Mg2ZnO3 in P-3m1, +2.4% biaxial strain in (0001), no Poisson relaxation / DFT-LDA / electron effective mass m*: 0.31 m_0
Sb2O5 in P2_1/c / DFT (PBEsol) / electron effective mass m*: 0.20 m_0
zincblende SiC / DFT (PBE) (remark: doubtful: the result may have an error that comes from the set-up or the analysis) / electron effective mass m*: 0.30 m_0; vs experiment: electron mass = 0.32 m_e (3C, conductivity)
ScInGa2O6 in R3, biaxial ε∥ = -1.5%, (0001) plane / DFT-LDA / electron effective mass m*: 0.31 m_0